EAM (force field) predicts that Pd4Au5 (space group I4/mmm) has an incompressibility of 175 GPa.
DFT-PBEsol predicts that B2 FeRh (space group Pm-3m) (fixed RhGa cell) has an incompressibility of 193 GPa.